Simulation summary

crystal & symmetry & system & method & d$_{min}$(Nb–X) in bulk, X = any neighboring atom, charge state 0 [Å] & Löwdin partial charge of Nb in the bulk for the 0 charge state [e] & Hirshfeld moment on the Nb atom in the bulk crystal (q = 0) [Bohr magnetons] & defect-induced volume change upon relaxation in the bulk, charge 0 [Å3] \\
\hline
cubic silicon (Si) & Fd-3m & Nb at an Si lattice site, negative Frank partial (vacancy type),, Burgers vector 1/3⟨111⟩, line along ⟨110⟩, fault plane (111), core structure: 5/7 ring, with every atom fourfold, one defect per 15.4 Å of line & DFT (r2SCAN) & 2.51 & 0.60 & 0.73 & 10.0 \\